NaGaSi2O6 [C2/c, No. 15]; r2SCAN; calculated electronic band gap 5.32 eV
Li4Y3BiSe8 [R-3m, No. 166]; r2SCAN; calculated electronic band gap 2.26 eV
TeSO5 [P-1, No. 2]; r²SCAN+rVV10; calculated electronic band gap 3.97 eV
BaBeF4 [Pnma]; r2SCAN; calculated electronic band gap 8.70 eV
FeTaO4 (iron(III) tantalate) [P2/c, No. 13]; r²SCAN+U; calculated electronic band gap 2.63 eV
Ruddlesden-Popper Rb3Cd2Cl7; r²SCAN+rVV10; calculated electronic band gap 3.22 eV
Ga2(SeO4)3 [R-3]; r2SCAN; calculated electronic band gap 3.63 eV
KScS2 [R-3m]; r2SCAN; calculated electronic band gap 2.13 eV
Li8N2Se [I41md, No. 109]; r2SCAN; calculated electronic band gap 2.55 eV
Tl3NbS4 [I-43m]; r²SCAN+rVV10; calculated electronic band gap 2.60 eV; vs experiment: optical gap 2.5 eV (optical transmittance edge)
KGd(CO3)2 [C2/c, No. 15]; r2SCAN; calculated electronic band gap 4.39 eV
BiFePtO6 [P-31c, No. 163]; r²SCAN+U; calculated electronic band gap 0.00 eV
Nb3N2 [R-3c]; r2SCAN; calculated electronic band gap 0.00 eV
cubic K2LiAlF6; r2SCAN; calculated electronic band gap 8.89 eV
SrNiSi2O6 [C2/c, No. 15]; r²SCAN+U; calculated electronic band gap 4.50 eV
Bi3AsS3 [P21/m, No. 11]; r²SCAN+rVV10; calculated electronic band gap 0.55 eV